* monoclinic HfO2 (space group No. 14), (Si_Hf + Cu_i) complex, charge 0, spin 1/2, about C1 symmetry, nucleus: Cu with 5 O at 2.02 to 2.23 Å, 1 Si at 2.16 Å and 2 Hf at 2.71 to 2.81 Å, part of the defect and with the most spin: DD-PBE0 on HSE06 geometries (remark: not checked against measurements) CQ(⁶³Cu) -56.5 MHz
* cubic Y2O3 (space group Ia-3), Cu on Y's site, charge 0, spin 1, on the Y site with 6 O at a mean 2.28 Å, about S6 symmetry, nucleus: Cu with 6 O at 2.13 Å, part of the defect and with the most spin: r2SCAN on HSE06 geometries (remark: not checked against measurements) CQ(⁶³Cu) 3.56 MHz
* α-Al2O3, (Mg_Al + Cu_i) complex, charge +1, spin 1/2, about C1 symmetry, nucleus: Cu with 6 O at 1.94 to 2.09 Å, 1 Mg at 2.20 Å and 1 Al at 2.26 Å, part of the defect and with the most spin: r2SCAN on HSE06 geometries (remark: not checked against measurements) CQ(⁶³Cu) 110 MHz
* zincblende GaP, Cu_Ga, charge 0, spin 1, about C3v symmetry, nucleus: Cu with 4 P at 2.27 to 2.32 Å, part of the defect and with the most spin: r2SCAN on HSE06 geometries (remark: not checked against measurements; sensitive to the k-mesh; rough, as it's sensitive to the k-mesh) CQ(⁶³Cu) 41.9 MHz